DFT results

At the HSE06-D3//r²SCAN+rVV10 level, Si2Cl6 adsorbed on hydroxylated hexagonal La2O3(0001), with 10.0 OH per nm² (coverage 0.83 per nm², intact) (remark: not checked against measurements; one of several forms of this termination; the surface is metastable, as it has a lower form; at best metastable, as a reacted form is lower in r2SCAN+rVV10; a bond of the surface opens) shows a binding energy to the surface (negative if bound) of -3.12 eV.
At the r²SCAN+rVV10 level, wurtzite GaN with 8.33% Mg and 8.33% Zr on the cation sublattice ((0001) film, equibiaxial strain +2%, one SQS realization, cell contents Ga₄₀Mg₄Zr₄N₄₈) (remark: not checked against measurements) shows a static dielectric constant in the c-plane, strain-clamped of 10.75 and a static dielectric constant parallel to c at constant strain, ε_∥^S of 12.95.
At the r²SCAN-D4//ωB97X-D3(BJ) level, gaseous [CuF]2 (name: copper monofluoride dimer) (remark: not checked against measurements) shows an adiabatic ionization energy (AIE) of 8.80 eV, a vertical first electron affinity of 2.20 eV, an AEA of 2.25 eV and an anion VDE of 2.55 eV.
At the HSE06 at r²SCAN's lattice level, O on As's site in CuAu-I ordered InGaAs2 (P-4m2) (In and Ga in alternate (001) planes (the real alloy is mostly random), charge +1, Cs symmetry, local vibrational mode: the highest of 2, mainly a stretch of Ga-O) shows a harmonic mode frequency ω (64-site supercell, Brillouin zone sampled at one point) of 454 cm⁻¹.
At the transition-state theory on HSE06-D3(BJ)//r²SCAN+rVV10 level, the reaction O-H* + MoO2Cl2 → O-MoO2Cl* + HCl at a full inhibitor layer of butylphosphonic acid (bound by BuPO3H2 + OH* → PC4H10O3* + H2O; 5.4 per nm²) on amorphous Al2O3 with 7.2 OH per nm² (1.11 nm² cell, gas at 10 Pa) (remark: not checked against measurements; from a constrained structure, not a true saddle; one patch of a glass that a learned potential made; the reference layer relaxed to a lower form; the slab has a lower form; with estimated vibrations) shows a log10 k_fwd (k_fwd in s⁻¹, adsorbed reactant) at 400 °C of -30.0.
At the HSE06 level, N on O's site in anatase TiO2 (I41/amd) (remark: an unsure finite-size correction; the host's gap is unsure; not checked against measurements) shows a transition level (5+/4+) above E_v of 2.05 eV and a transition level (5+/4+) below E_c of 1.63 eV.
According to r2SCAN, a Zn atom (bonded to 4 O at 1.91 to 1.99 Å) in amorphous In-Ga-Zn-O (In:Ga:Zn = 1:2:1) (defect-free, melt-quenched sample 4) (remark: such values missed their lab check; a learned potential made the glass) has a ⁶⁷Zn NMR quadrupolar coupling parameter C_Q of 17.5 MHz and an electric-field-gradient (EFG) asymmetry η of 0.57.
At the harmonic transition-state theory on RPBE//rev-vdW-DF2 level, the reaction Ni(CH3N(CH2)CH2CH(CH3)O)* → Ni* + CH3N(CH2)CH2CH(CH3)O* on Ni-terminated δ-Ni2Si(100) (axes b < a < c) (remark: the barrier may be too low, as DFT didn't follow the whole path; DFT didn't follow the whole path) shows a log10 of the forward rate constant in s⁻¹ at 200 °C of 3.7, a log10 of the forward rate constant in s⁻¹ at 300 °C of 5.3, a log10 of the forward rate constant in s⁻¹ at 400 °C of 6.5 and a log10 k_b (s⁻¹ per site, unit coverages) at 300 °C of 3.9.
At the r²SCAN on r²SCAN+rVV10 geometries level, a surface N atom (bonded to H and Si, and to Hf of the adsorbate; accepting an H bond from N; 0.1 Å above the adsorbate-free surface's top heavy atom) beside the adsorbed product of the step N-H* + Hf(OtBu)4 → N-Hf(OtBu)3* + tBuOH on β-Si3N4(0001) with 6.0 NH2 and 6.0 NH per nm² (coverage 0.67 per nm²) (remark: the product may have lower forms) shows a ground-state QTAIM charge of N of -1.80 e and a Bader charge of N with the core hole (hole charge included) of -1.47 e.
At the LDA on r²SCAN+rVV10 geometries level, an antipolar Pbca Hf₀.₅Zr₀.₅O₂ (210) slab in vacuum (8 cation layers) (clean slab, Hf and Zr on alternating planes, indexed to a 10.0 × 5.2 × 5.1 Å bulk cell) (remark: not checked against measurements) shows a surface energy (mean of both faces) of 1.78 J/m^2, an energy difference E − E_m (m: bulk monoclinic P21/c phase) of 536.5 meV per cation, a bulk energy difference ΔE, parent phase minus monoclinic (P21/c) phase of 27.2 meV per cation and an unsigned vacuum potential jump ΔV_vac between opposite faces of 0.09 eV.
According to r²SCAN+rVV10, Gd-doped wurtzite GaN with Gd on 41.7% of cation sites (fully relaxed, one Ga₂₈Gd₂₀N₄₈ SQS, uniform switching through the layered hexagonal (P6_3/mmc) structure) (remark: not checked against measurements) has an energy barrier for polarization reversal of 204.3 meV per formula unit and an energy of the polarization-reversed state with respect to the starting state, for a fixed dopant arrangement of -9.4 meV per formula unit.
At the PBEsol level, the band of the antisymmetric deformation of CH3 bonded to C (2 modes per cell) at the reacting site after the step OH* + EtSH → SEt* + H2O on hydroxylated (1̄11)-oriented monoclinic HfO₂ surface with 2.3 × 10¹⁴ terminal and 2.3 × 10¹⁴ bridging OH per cm² (computational cell 1.3 nm² in area) (remark: such values missed their lab check in r2SCAN+rVV10; the product may have lower forms) shows an intensity-weighted band centre (harmonic) of 1404 cm⁻¹.
At the r²SCAN+rVV10 level, one HF molecule in P-doped amorphous SiO2 (PSG) with eight Si atoms for every P atom (simulation cell Si₃₂P₄O₇₄) (at the transition state in the bottleneck of one simulation cell, within a ring of 7 Si and 7 O, centered 2.52 Å from the nearest atom of the unperturbed glass, shortest contact H···O 1.80 Å) (remark: the glass is a bond-switching model) shows a harmonic vibrational frequency of the guest's highest mode with the glass atoms frozen of 3700 cm⁻¹, a 2nd highest harmonic eigenfrequency of the guest with the glass immobilised of 640 cm⁻¹, a 3rd highest harmonic vibrational wavenumber of the guest in the rigid glass of 590 cm⁻¹, an ω_harm of the guest (4th highest mode, fixed host) of 210 cm⁻¹ and an ω_harm of the guest (5th highest mode, fixed host) of 180 cm⁻¹.
At the PBEsol level, wurtzite AlN with Sr on 25% of the cation sites and Zr on 25% of the cation sites (stress-free, one quasi-random Al24Sr12Zr12N48 cell) (remark: the same calculation in r2SCAN+rVV10 missed its lab check) shows a kt2 (electromechanical coupling) of 17.3 %.
At the r²SCAN+rVV10 level, pseudomorphic Co on graphene (remark: this method missed its lab check on wetting; the reference is hcp Co, though this method puts fcc lower) shows a ΔE per atom for adding monolayer 1 from unstrained bulk metal (< 0 for wetting) of 1.57 eV, an energy cost per atom of growing monolayer 2 from strain-free bulk metal of -0.08 eV, an energy cost per atom of growing monolayer 3 from strain-free bulk metal of 0.07 eV and a γ(1 ML/substrate) − γ(bare substrate), with μ_metal = E_bulk of 4.82 J/m^2.
According to r²SCAN+rVV10, monoclinic (P21/c) Hf0.5Zr0.5O2 with Ti on 6.25% of the cation sites (clamped to the polar phase's (001) plane at +1% biaxial strain, in its own lowest orientation, one quasi-random Hf15Zr15Ti2O64 cell) has a density (ρ) of 7.772 g cm⁻³ and an effective polar phonon wavenumber of 330 cm⁻¹.
According to HISS, Cl on O's site in amorphous In-Zn oxide (In:Zn = 2:1) (at an O site originally bonded to Zn at 2.07 Å, Zn at 2.10 Å, In at 2.17 Å, In at 2.32 Å) (remark: a learned potential made the glass; not checked against measurements; one site in one model; includes a lasting rearrangement of the glass) has a transition level (+/-) below E_c of -1.32 eV.
According to HSE06 ΔSCF, a Si atom (bonded to 3 O at 1.64 to 1.65 Å and 1 Si at 2.41 Å; 1.4 Å from the defect's centre; 0.8 Å into the amorphous SiO2 from the interface) at an O vacancy (charge 0; 2.1 Å into the amorphous SiO2 from the interface) in a stack of amorphous SiO₂ with an orthorhombic Hf₀.₅Zr₀.₅O₂(100) overlayer (remark: atoms' shifts narrowly missed their lab check; one small model of the interface; the alloy is an ordered stand-in; the frozen core made Si's shifts 12% too large in test molecules) has a silicon 2p binding energy minus its average over the interior of the amorphous SiO₂ lacking the defect of -1.11 eV.
At the ωB97M-V/SMD//B3LYP-D4 with no outer waters level, the aqueous conversion of [Hf(NO3)(OH)(H2O)5]²⁺ (dodecahedral, singlet, ligand bound by 2 O) to [Hf(NO3)(OH)(H2O)6]²⁺ (tricapped trigonal prismatic, singlet, ligand bound by 2 O) (balanced by liquid water; ligand, in any protonation state: nitrate) (remark: not checked against measurements) shows a ΔG⦵ at 25 °C of 12.5 kJ mol⁻¹.
At the B2GP-PLYP-D3(BJ)//ωB97X-D3(BJ) level, gaseous OAc (name: the neutral radical of the acetato ligand) shows an AEA of 3.16 eV.
According to r²SCAN on r²SCAN+rVV10 geometries, a slab model of the monoclinic HfO₂ (001) surface (P21/c, free-standing, 6 cation layers) (2×1 cell, bare, doped with 2 Y for Hf and 1 O vacancy per 53 Å² cell, dopants in the outermost cation layer) (remark: not checked against measurements) has a dopant formation energy with bixbyite Y₂O₃ as source and monoclinic HfO₂ as sink of -0.192 eV per Y and a vacuum-level step change ΔΔE_vac (doped minus undoped, dopant side minus opposite side) of -0.71 eV.
At the optB88-vdW//rev-vdW-DF2 level, the reaction cyclo[CCCHCHCHCH]* → CCHCHCHCHC* on Si-terminated C54-TiSi2(111) (remark: the same calculation in rev-vdW-DF2 missed its lab check; the surface itself rearranges; a much lower path may exist) shows an activation energy from the adsorbed reactant of 2.16 eV.
At the r²SCAN-D4//ωB97X-D3(BJ) level, the gas-phase addition pathway from Nb((CH₃)₃CN)(N(CH₃)₂)3 + H₂O to Nb((CH₃)₃CNH)(N(CH₃)₂)3(OH) (remark: not checked against measurements) shows a molar reaction enthalpy Δ_rH at T = 298 K of -71.2 kJ mol⁻¹.
According to ωB97M-V/SMD//B3LYP-D4 with 12 explicit outer waters, the aqueous equilibrium [TaO(OH)3(H2O)2] + HSO4⁻ + H⁺ ⇌ [Ta(SO4)(OH)3(H2O)2] + H2O (ligand, in any protonation state: sulfate) (remark: not checked against measurements, and ωB97M-V/SMD's mean absolute error on binding constants is 1.8 log units) has a log10 equilibrium constant (25 °C) of 3.9 and a standard free energy of reaction (ΔG°_r, 25 °C) of -22.4 kJ mol⁻¹.
According to HSE06, a Si atom (bonded to 1 N at 1.69 Å and 2 C at 1.80 to 1.82 Å; 0.0 Å from the defect's centre; 0.9 Å into the 4H-SiC from the interface) at a Si dangling bond (backed by two C and one N) (charge +1; 0.9 Å into the 4H-SiC from the interface) in a stack of SiO₂/4H-SiC(112̄0) system with nitrogen incorporation (remark: one small model of the interface) has a Si IAO charge (ground state) of 1.30 e.
At the r²SCAN + T-matrix level, Ag_Si in 4H-silicon carbide (4H polytype, neutral defect on the hexagonal Si site with 3 unpaired electrons) (remark: not checked against measurements; leaves out scattering by the defect's spin or reorientation) shows a resonant frequency of phonon–defect scattering of 3.7 THz.
At the PBEsol level, fcc Rh symmetric tilt Σ5 (310)/[001] GB with Zn solute (1 solute atom per 0.91 nm²) (remark: only its sign in r2SCAN was checked against measurements) shows a free-surface minus interface segregation energy per solute atom (Rice-Wang, negative = embrittling), with the solute at its as-cleaved surface site of -0.19 eV.
At the a mean-field microkinetic model on RPBE//rev-vdW-DF2 (worse than guessing on published processes) level, thermal ALD of Ru on Ru(0001) from Ru(MeCp)2, then O2, then H2 (doses: 10 Pa for 2 s then 100 Pa for 10 s then 100 Pa for 10 s, with 5 s purges) (remark: this model missed its lab check; the model has no sink for the precursor's carbon, so any that stays limits growth; no growth of Ru; that may be false, as this functional puts deposition too far uphill) shows a net Ru gain per ALD cycle at a substrate temperature of 200 °C of 0.00 atoms/nm² and a net Ru gain per ALD cycle at a substrate temperature of 300 °C of 0.00 atoms/nm².
At the transition-state theory on HSE06-D3(BJ) on r²SCAN+rVV10 geometries level, one Ar atom on free-standing monolayer h-BN with a four-atom hole (one N and its three neighbours) whose 6 rim atoms each carry one H (remark: not checked against measurements; rough, by a factor of ten or more; no tunnelling) shows a per-pore rate of crossing the membrane barrier as log₁₀(r/s⁻¹), from the free gas at 25 °C and 1 bar of -25.0 and a per-pore rate of crossing the membrane barrier as log₁₀(r/s⁻¹), from the free gas at 400 °C and 1 bar of -7.7.
According to ωB97M-V//ωB97X-D3(BJ), the gas-phase dissociative electron attachment e⁻ + MgMe → Mg + CH3⁻ (remark: not checked against measurements) has a thermodynamic threshold energy at 0 K of 0.87 eV.
At the LDA level, wurtzite Al₀.₇₅Sc₀.₂₅N with 4.17% Zn and 4.17% Si on the cation sublattice (cell and ions relaxed to zero stress, one Al₃₂Sc₁₂Si₂Zn₂N₄₈ SQS cell, single ferroelectric domain) (remark: not checked against measurements) shows a second-order elastic constant C11 of 324 GPa, a second-order elastic constant C12 of 154 GPa, a second-order elastic constant C13 of 136 GPa, a second-order elastic constant C33 of 233 GPa and a second-order elastic constant C44 of 99 GPa.
At the HSE06 on r²SCAN+rVV10 geometries level, AbC AcB-stacked antiparallel bilayer HfS₂ (-4% in-plane biaxial strain, sites labeled bottom to top, uppercase for anions and lowercase for cations) (remark: not checked against measurements) shows a V_top − V_bottom (mean electrostatic potential at each layer's atoms) of 43.9 mV.